The etch step *MoOF2 + *F → MoOF3(g) (the Mo is an adatom, and takes F from the terrace) on F-covered Mo(110) (0.9 F atoms per nm² on the terrace) (1.12 nm² cell) was studied in RPBE//r2SCAN+rVV10 (remark: not checked against measurements; a structure isn't fully relaxed; the open-shell product is less sure), where its reaction energy including product desorption equals 2.64 eV, its desorption energy of the volatile product equals 2.35 eV and its ΔE_des of the volatile product from its most stable adsorbed configuration located equals 2.58 eV.